| Compound | Space group | Theory | Result |
|---|---|---|---|
| Sn₂TiS₂Te₄ | No. 12 | r²SCAN+D3(BJ) | density 5.675 g/cm³; mean distance to the nearest neighbour 2.693 Å; lattice constant a 14.51 Å; lattice constant b 3.801 Å; lattice constant c 9.405 Å; β of the conventional cell 104.1 ° |
| K₂PtSe₂ (potassium platinum selenide) | No. 12 | hybrid DFT (HSE06) | density 5.221 g/cm³; mean distance to the nearest neighbour 2.838 Å; mean distance from Se to its 2 nearest neighbours 2.482 Å |
| Mn-Ir-Ni compound Mn₂Ir₂Ni₅ | No. 12 | DFT (r2SCAN) | density 12.01 g/cm³; mean distance to the nearest neighbour 2.523 Å; lattice constant a 11.03 Å; lattice constant b 3.571 Å; lattice constant c 5.813 Å; β of the conventional cell 107.9 ° |
| InTlNi₆Y₄Ge₈ | No. 121 | DFT (r2SCAN) | density 7.736 g/cm³; mean distance to the nearest neighbour 2.534 Å; mean distance from Tl to its 8 nearest neighbours 2.781 Å; mean distance from In to its 8 nearest neighbours 2.761 Å |
| NbTa₅C₃Se₆ | No. 8 | r²SCAN+D3(BJ) | density 9.652 g/cm³; mean distance to the nearest neighbour 2.379 Å; lattice constant a 5.752 Å; lattice constant b 9.963 Å; lattice constant c 9.251 Å; β of the conventional cell 102.0 ° |
| ZrTi₇Se₈ (zirconium titanium selenide) | No. 8 | DFT (r2SCAN) | density 6.110 g/cm³; mean distance to the nearest neighbour 2.561 Å; lattice constant a 12.56 Å; lattice constant b 6.981 Å; lattice constant c 9.060 Å; β of the conventional cell 133.6 ° |
| Al₂Ga₄N₃As₃ | No. 146 | DFT (r2SCAN) | density 5.078 g/cm³; mean distance to the nearest neighbour 2.090 Å; lattice constant a 6.151 Å; lattice constant c 17.95 Å; mean distance from As to its 4 nearest neighbours 2.359 Å |
| Bi₂AlGaO₆ (bismuth aluminum gallium oxide) | No. 27 | DFT (r2SCAN) | density 7.422 g/cm³; mean distance to the nearest neighbour 1.880 Å; lattice constant a 5.104 Å; lattice constant b 5.392 Å; lattice constant c 9.930 Å; mean distance from Ga to its 4 nearest neighbours 1.859 Å |
| MnCr₃Al₄B₄ (manganese chromium aluminum boride) | No. 8 | DFT (PBEsol) | density 4.466 g/cm³; mean distance to the nearest neighbour 2.064 Å; lattice constant a 5.669 Å; lattice constant b 5.678 Å; lattice constant c 8.488 Å; β of the conventional cell 99.77 ° |
| Ni₂PdPtSi₂Ge₂ | No. 6 | DFT (r2SCAN) | density 9.103 g/cm³; mean distance to the nearest neighbour 2.356 Å; lattice constant a 5.435 Å; lattice constant b 3.489 Å; lattice constant c 5.967 Å; β of the conventional cell 90.12 ° |
| Rh₃CoAs₄S₄ | No. 146 | hybrid DFT (HSE06) | density 7.085 g/cm³; mean distance to the nearest neighbour 2.302 Å; lattice constant a 8.076 Å; lattice constant c 9.902 Å; mean distance from Rh to its 6 nearest neighbours 2.405 Å; mean distance from Co to its 6 nearest neighbours 2.340 Å |
| ZnCd₄Se₄S | No. 1 | hybrid DFT (HSE06) | density 5.310 g/cm³; mean distance to the nearest neighbour 2.516 Å; lattice constant a 6.004 Å; lattice constant b 7.328 Å; lattice constant c 7.351 Å; mean distance from S to its 4 nearest neighbours 2.513 Å |